First-principles data

mBEEF predicts that CsZnAs (P6_3/mmc, no. 194) has a volume of 31.5 A^3/atom. PBEsol gives ScZn3GaO6 (R3m) a volume of 11.4 A^3/atom.